Calculated properties

[vdW-DF-cx] 2H-MoTe2 (space group P63/mmc), sheet, 3 layers: ionization energy = 4.77 eV; vs observed: MoTe2 (P63/mmc): ionisation energy 4.9 eV ((0001) face, photoemission)